Within SOGGA, ordered SnS$_{0.5}$Te$_{1.5}$ (P-3m1, #164) is found to have a calculated bandgap energy of 0.00 eV. Within HSE06, MgLi$_{2}$SiS$_{2}$Se$_{2}$ (Pm, #6) (58% unlike-species pairs, Pm ordering) is found to have a calculated bandgap energy of 3.79 eV. Within LDA, CaSnC2O6 (R-3) (+1.5% biaxial strain in the (0001) plane) is found to have a calculated bandgap energy of 3.48 eV. CaB$_{2}$S$_{4}$ (I4/m, #87) was studied in HSE06, where its calculated bandgap energy equals 3.83 eV. Within PBEsol, AgCuHgSnS$_{4}$ (I-4, #82) is found to have a calculated bandgap energy of 0.00 eV. Within HSE06, Zr$_{2}$Fe$_{3}$Ni (R-3m, #166) (remark: not the ground state) is found to have a calculated bandgap energy of 0.00 eV. Within PBEsol, Cd2SSe (I41/amd) is found to have a calculated bandgap energy of 0.00 eV. Within HSE06, InBiSb2O8 (I-4) is found to have a calculated bandgap energy of 3.03 eV.